At the r2SCAN+U level, Ba2NpF8 (C2/m) shows a nearest neighbours (Np–F) of 2.17 Å and a nearest neighbours (Ba–F) of 2.62 Å.

At the r2SCAN+rVV10 level, C12H18Cl2N2O2 (P-1, no. 2) shows a nearest neighbours (H–O) of 0.97 Å, a nearest neighbours (C–H) of 1.08 Å, a nearest neighbours (C–N) of 1.34 Å, a nearest neighbours (C–C) of 1.37 Å and a nearest neighbours (H–Cl) of 2.14 Å.

According to r2SCAN+rVV10, Y3ScO4Br4 (Amm2) has a nearest neighbours (Sc–O) of 2.05 Å, a nearest neighbours (Y–O) of 2.20 Å and a nearest neighbours (Y–Br) of 3.10 Å.

According to r²SCAN, ThRh4B4 (P42/nmc) has a nearest neighbours (B–B) of 1.79 Å, a nearest neighbours (Rh–B) of 2.22 Å and a nearest neighbours (Th–Rh) of 3.00 Å.